Calculated properties

Mn2CoO3 (P-3m1) by RPBE → net moment 0.00 μB/atom
Ruddlesden-Popper strontium orthotitanate (I4/mmm), (110) in-plane biaxial strain of +2%, no out-of-plane cell relaxation by GGA-PBE → energy relative to the unstrained cell 9.285 meV/atom, mean in-plane stress, positive in tension 5.344 GPa